| compound | system | functional | remark | result |
|---|---|---|---|---|
| a free-standing (100) film of 6 cation layers cut from polar orthorhombic (Pca21) HfO2 | polar axis c, with 2 H2O taken up on each face per 25 Å² cell | one-shot HSE06 on r²SCAN+rVV10 orbitals and geometries | the same calculation in r2SCAN+rVV10 missed its lab check | surface formation energy (mean of both faces, relative to the crystal and free H2O at 0 K) 0.0 J m-2; reaction energy per H2O taken up by the bare film (negative if exothermic) -1.187 eV |
| isolated slab with 4 metal-atom layers built from bulk ferroelectric Pca21 ZrO2 in the (001) orientation | polar c axis, OH⁻ groups added to the positive face and H⁺ ions to the negative face, 1 of each per 27 Å² surface cell | r²SCAN on r²SCAN+rVV10 geometries | not checked against measurements | surface formation energy (mean of both faces, relative to the crystal and free H2O at 0 K) 1.2 J m-2; relative energy ΔE taking the bulk m-phase (P21/c) and isolated H2O at 0 K as zero 557.0 meV per cation; relative energy of the parent bulk polymorph, referenced to bulk monoclinic P21/c 50.0 meV per cation |
| a free-standing (001) film of 8 cation layers cut from monoclinic (P21/c) Hf0.5Zr0.5O2 | Hf and Zr in alternate planes, with 2 × (O replaced by 2 F) on each face per 27 Å² cell | PBEsol on r²SCAN+rVV10 geometries | not checked against measurements | surface formation energy (mean of both faces, relative to the crystal and free HF and H2O at 0 K) -0.9 J m-2; energy above the monoclinic bulk (space group P21/c), with HF and H2O referenced to the free molecules at 0 K -188.6 meV per cation; relative energy of the parent bulk polymorph, referenced to bulk monoclinic P21/c 0.1 meV per cation; substitution energy per O replaced with 2 F, relative to the clean slab, with HF as reactant and H2O as by-product (negative if exothermic) -2.102 eV; abs. face-to-face vacuum-level offset 0.07 eV |